Task: estimate the vdW-DF-cx result for Hf3Zr2C5 (space group R-3m) (remark: doubtful: it includes the strain energy of another functional's geometry).
Answer: heat of formation -1.07 eV atom⁻¹

Q: What does PBEsol give for Zr2HfGeO8 (space group I-4)?
A: The heat of formation is -3.15 eV atom⁻¹.

Q: What does PBEsol give for a two-dimensional (2D) nanosheet of Ta2MoWS8?
A: The heat of formation is -1.00 eV atom⁻¹.

Task: estimate the PET-OMAD-S (machine-learned potential) result for NaLiBa2Ca4N2 (space group Amm2).
Answer: heat of formation -0.43 eV atom⁻¹